Ag3ScGeO5 in P2/c; r2SCAN; ΔE_f: -1.6 eV/atom
YZrAsS5 in P21; r2SCAN+rVV10; ΔE_f: -1.4 eV/atom